{"compound": "CoCuAl2", "space_group": "Fm-3m", "system": "in the IrCuAl2 lattice", "method": "SCAN", "N(E) within ~0.2 eV of EF [states/eV per atom]": 0.503, "mean magnitude of the group velocity on the Fermi surface [10⁵ m/s]": 3.987, "near-EF spin polarization [%]": -63.98, "largest local magnetic moment (spin contribution) [μ_B]": 1.248}
{"compound": "RuNi2Al3", "space_group": "P4/mmm", "method": "HSE06", "N(E) within ~0.2 eV of EF [states/eV per atom]": 0.234, "Hill shear modulus [GPa]": 110.1, "Young's modulus (Voigt–Reuss–Hill average) [GPa]": 275.8, "single-crystal elastic constant C11 [GPa]": 306.8, "single-crystal elastic constant C12 [GPa]": 142.7, "single-crystal elastic constant C13 [GPa]": 102.6}
{"compound": "CsPbBiBr6", "space_group": "P312", "method": "LDA", "remark": "doubtful: it relaxed to a cell whose proportions differ from the given one's by over 8%", "volume per atom [Å^3/atom]": 38.9}
{"compound": "SnPbGe4", "space_group": "Imm2", "method": "PET-OMAD-S (machine-learned potential)", "incompressibility [GPa]": 49}
{"compound": "SrMgZn3", "space_group": "I-4m2", "method": "PBEsol", "remark": "without LO-TO splitting", "top zone-centre optical mode [cm⁻¹]": 235}
{"compound": "Ti2CrN", "space_group": "R-3m", "system": "on the lattice of Zr2CrN", "method": "optB86b-vdW+SOC", "N(E) within ~0.2 eV of EF [states/eV per atom]": 1.167, "largest local magnetic moment (spin contribution) [μ_B]": 3.811, "largest absolute orbital contribution to an atom's magnetic moment [μ_B]": 0.023}
{"compound": "Pb2SSe", "space_group": "P-4m2", "method": "r2SCAN", "volume per atom [Å^3/atom]": 37.9}
{"compound": "Sn7Si", "space_group": "R3m", "system": "+0.75% equibiaxial strain in (11-20)", "method": "HSEsol", "N(E) within ~0.2 eV of EF [states/eV per atom]": 0.030, "E_strain [meV per atom]": 1.175, "average in-plane normal stress (+ tensile, − compressive) [GPa]": 0.781}
{"compound": "NbPt2", "space_group": "Cmcm", "method": "PBEsol", "remark": "doubtful: this method may have relaxed the cell to another structure than the given one", "N(E) within ~0.2 eV of EF [states/eV per atom]": 0.703, "Hill shear modulus [GPa]": 107.6, "Young's modulus (Voigt–Reuss–Hill average) [GPa]": 283.3, "direction-averaged ωp [eV]": 4.074, "mean ρ0 × λ over crystal directions [10⁻¹⁶ Ω m²]": 13.13}
{"compound": "CaTa2O6", "space_group": "P-31m", "method": "PBEsol", "formation energy per atom [eV atom⁻¹]": -3.07}
{"compound": "B20 CoSi", "space_group": "P213", "system": "uniaxial strain ∥ [111]: +1.5%", "method": "GFN1-xTB (tight binding)", "E_strain [meV per atom]": 1.405, "σ (uniaxial, tension positive) [GPa]": 2.535}
{"compound": "Sn5S3Se2", "space_group": "R-3m", "method": "r2SCAN", "volume per atom [Å^3/atom]": 25.6}